Calculated properties

CFI-type SiO2 at 270 K and 2 bar, Xe alone by VASP (PBE-D3) → Q_ads 25.5 kJ/mol, diffusion barrier 1.23 RT